DFT results

formula; symmetry; system; theory; remark; result; experimental value
CaZn2SO6; R-3; -; MACE-MPA-0+D3(BJ) (machine-learned potential); -; cell volume per atom 11.2 Å^3/atom; -
Sc2CdSeTe3; P1; -; LDA; -; min. optical phonon freq. at Γ (imag. as negative) 38.09 cm-1; -
ZnPtHfMg; F-43m; +1.5% biaxial strain in the (001) plane, other dimensions held; MACE-MPA-0 (machine-learned potential); -; "strain energy 6.229 meV atom⁻¹; mean biaxial stress (tension positive) 3.711 GPa"; -
Mo2CSi; Pmn21; -; BLYP; doubtful: it includes the strain energy of another functional's geometry; ΔE_f -0.01 eV per atom; -
AlSrSi; P4/nmm; on the lattice of CaAlSi; HSE06; -; calculated bandgap energy 0.00 eV; unstrained AlSrSi (phase not stated): band gap = 0 eV (a metal, no gap)
BeNaSb; P4/nmm; -; PET-OMat-S+D3(BJ) (machine-learned potential); -; "min. optical phonon freq. at Γ (imag. as negative) 26.31 cm-1; Tr(κ_L)/3 at room temperature 5.135 W m⁻¹ K⁻¹; in-plane (⊥ c) lattice thermal conductivity at room temperature 6.386 W m⁻¹ K⁻¹; lattice thermal conductivity κ_L along c at room temperature 2.633 W m⁻¹ K⁻¹; isotropic average of the lattice thermal conductivity tensor at room temperature in the absence of isotopic disorder 5.155 W m⁻¹ K⁻¹"; -
Ga2Co2ZrLa; P-3m1; -; r2SCAN; -; ΔE_f -0.44 eV per atom; -
Ni4Pt; I4/m; -1.5% uniaxial strain along [110]; HSE06; -; net magnetization 0.79 μB/atom; -